Q: What does TPSS give for Nb2PbBaO6 (space group #123) (pressure: 10 GPa)?
A: The mean density of states in a window of roughly ±0.2 eV centred on EF is 0.281 states/eV per atom.

Task: estimate the DFT (PBE) result for cubic SrF2 (space group Fm-3m).
Answer: static k value 8
Measurements on SrF2 (Fm-3m) find a static permittivity of 6.3 (fluorite, 200 K).

Q: What does DFT (PBE) give for Ga2InYO6 (space group #8) (under uniaxial strain of +1.2% in the [100] direction) (remark: doubtful)?
A: The harmonic mean of the directional hole effective masses is 1.535 m_0.

Q: What does PET-OMat-S (machine-learned potential) give for Al2NbTi (space group #47)?
A: The shear modulus (VRH average) is 59.90 GPa, the Hill Young's modulus EH is 155.1 GPa, the Voigt-Reuss-Hill Poisson ratio ν_VRH is 0.295, the longitudinal sound velocity vl (polycrystalline) is 6.490 km/s, the transverse acoustic velocity vT in polycrystalline form is 3.501 km/s and the elastic Debye temperature θD is 456.6 K.

Task: estimate the DFT (PBEsol) result for AlGa2P3 (space group #36) (ordering with Cmc21 symmetry, 33% of pairs unlike).
Answer: configurational energy relative to the ordered Cmc21 structure containing 44% unlike pairs -0.602 meV atom⁻¹

Q: What does DFT (PBEsol) give for CdAgLi2 (space group #216)?
A: The lowest q = 0 optical phonon frequency ν_opt (minus sign if imaginary) is 124.6 cm^-1.

Task: estimate the DFT (PBEsol) result for HgSTe4 (space group Pmmn).
Answer: density ρ 6.904 g/cm^3, mean distance to the closest neighbouring atom 2.775 Å, cell length a 5.999 Å, unit cell dimension b 8.254 Å, cell length c 7.220 Å and avg. 1NN shell distance (Te site) 2.786 Å

Q: What does DFT (PBEsol) give for a 2D form of Bi2MnS2Te2 (remark: doubtful)?
A: The electron affinity (EA) is 4.0 eV.